First-principles data

r2SCAN+SOC predicts that the (010) face of Ba3Ag2Sn2 (C2/m, No. 12) (12.4 Å film) has a work function Φ of 2.66 eV.
HSE06 gives the (010) surface of MoSi3C4 (Cm) (7.7 Å film) a work function Φ of 4.56 eV.
PBEsol predicts that the (100) face of RbAgGaF6 (C2, No. 5) (8.6 Å film) has a work function Φ of 6.87 eV.
HISS+SOC predicts that the (0001) face of SnSb3 (R-3m, No. 166) (11.0 Å film) has a work function Φ of 4.76 eV.
r2SCAN+D3(BJ) predicts that the (100) face of Cu8Sn (I4/mmm, No. 139) (7.8 Å film) has a work function Φ of 4.45 eV.
r2SCAN+SOC predicts that the (110) face of Sc5In4Ga (P4/mmm, No. 123) (9.0 Å film) has a work function Φ of 3.78 eV.
HSE06 predicts that the (10-11) face of Fe3Ga2 (R-3m, No. 166) (13.5 Å film) (remark: doubtful) has a work function Φ of 4.13 eV.
HSEsol gives the (11-20) face of Hf3ZrBi2P2 (P3m1, No. 156) (7.6 Å film) a work function Φ of 4.12 eV.
PBEsol gives a (11-20) film of BaGeAs (about 9 Å thick, with P for the outermost As) a work function Φ of 3.12 eV.
r2SCAN gives the (110) face of MgCoZn12 (C2/m, No. 12) (11.7 Å film) a work function Φ of 4.38 eV.
LDA gives the (110) face of HfNb2Mo (P4/mmm, No. 123) (6.8 Å film) a work function Φ of 4.71 eV.
HSE06 gives the (110) face of TaNb2Al (P4/mmm, No. 123) (11.9 Å film) a work function Φ of 4.80 eV.
vdW-DF2 gives the (110) face of monoclinic V6C5 (C2/m, No. 12) (8.4 Å film) a work function Φ of 3.99 eV.
HSE06 gives the (001) face of ScNi4As2 (P42/mnm, No. 136) (9.3 Å film) a work function Φ of 4.62 eV.
r2SCAN+SOC gives the (110) face of B2 UAs (12.2 Å film) a work function Φ of 3.71 eV.
r2SCAN predicts that a thin film exposing the (110) face of Mg3Zn2In (about 9 Å thick (on the ordered crystal's own axes), with Li for the outermost Mg) has a work function Φ of 3.65 eV.